Calculated properties

Task: estimate the GGA-PBEsol result for the (100) monoclinic Sr2MgB2O6 surface [C2/m] (4.0 Å film).
Answer: electron affinity 1.5 eV